Calculated properties

pristine Ru(0001), reaction Ru(tmm)(CO)3 → C7H5O3Ru* + H* (by C-H scission; Ru(tmm)(CO)3 = tricarbonyl(trimethylenemethane)ruthenium) at a full inhibitor layer of benzenethiol (bound by PhSH → C6H5* + S* + ½ H2; 1.9 per nm²), 1.57 nm² surface unit cell, gas-phase pressure of 10 Pa; transition-state theory on optB88-vdW//r²SCAN+rVV10 (remark: not checked against measurements; assumes that the H is carried off; the inhibitors move aside, over an unknown barrier; with estimated vibrations); log10 of the net rate per site in s⁻¹, ignoring competing reactions (150 °C): -12.8; log10 of the net rate per site in s⁻¹, ignoring competing reactions (250 °C): -10.6; log10 of the net rate per site in s⁻¹, ignoring competing reactions (350 °C): -9.1